Computed values

According to r²SCAN+SOC, an In-for-Ge substitution in SnCoGe (tin cobalt germanide) [F-43m] (1 of 8 replaced) has a density of electronic states g(E) within roughly 0.4 eV on either side of the Fermi level of 0.588 states/eV per atom.